First-principles data

Crystal; Symmetry; System; Functional; Remark; Result; experiment
RhIrAl2; P4/mmm; -; PBEsol; -; electron-phonon resistivity at 300 K 5.6 uOhm cm; -
tetragonal ordered GaAs0.75Sb0.25; I-42m; in the unit cell of In4As3Sb; MS2; -; calculated bandgap energy 0.00 eV; GaAs0.75Sb0.25 (alloy, F-43m): band gap 1.08 eV (film, 300 K, photoemission)
NiAs-type cobalt arsenide; -; -; PBEsol; -; "elastic stiffness constant C13 123.0 GPa; elastic stiffness constant C33 328.8 GPa; elastic stiffness constant C44 113.5 GPa; Poisson's ratio (Voigt–Reuss–Hill average) 0.305; isotropic aggregate VP 5.938 km s⁻¹; transverse elastic wave velocity in the polycrystal 3.145 km s⁻¹"; -
cubic VRuSi; F-43m; in the unit cell of VCoSi; r2SCAN; -; calculated bandgap energy 0.00 eV; -
CuAu-ordered Ga0.5Al0.5N; -; -; GW (G0W0@PBE); -; calculated Eg (direct) 4.317 eV; -
cubic Ca3AsCl3; Pm-3m; in the unit cell of Ca3PCl3; PET-MAD-S 1.6 (machine-learned potential); -; B0 45 GPa; -
cubic ordered Cs0.75Na0.25Cl; Pm-3m; -; PBEsol; -; "D_calc 3.078 g/cc; average nearest-neighbor distance ⟨dNN⟩ 3.362 Å; lattice parameter along the a axis 6.724 Å; average distance between Na and its 6 nearest neighbours 3.362 Å; average distance between Cs and its 6 nearest neighbours 3.362 Å"; -
trigonal TiNbN2; P-3m1; -; PBEsol; -; "elastic stiffness constant C33 645.8 GPa; elastic stiffness constant C44 117.8 GPa; Poisson's ratio (Voigt–Reuss–Hill average) 0.276; isotropic aggregate VP 8.711 km s⁻¹; transverse elastic wave velocity in the polycrystal 4.846 km s⁻¹; Debye temperature (elastic) 748.5 K"; -
rhombohedral ZrSiC2; R3m; -; PBEsol; -; V/N 13.1 Å³/atom; -
cubic Ti3AlGe; Pm-3m; -; PBE; -; "DOS near EF (about ±0.2 eV) 0.961 states/eV per atom; arithmetic mean of the Voigt and Reuss shear moduli 39.23 GPa; VRH-averaged elastic modulus E 102.8 GPa; elastic stiffness constant C11 254.4 GPa; elastic stiffness constant C12 8.56 GPa; elastic stiffness constant C44 13.61 GPa"; -
WC-type tantalum carbide; -; -; PBEsol; without LO-TO splitting; highest optical phonon frequency at Γ 522 cm-1; -
tetragonal CuAgAl2S4; I-4; -; PBEsol; -; static dielectric constant κ 8.6; -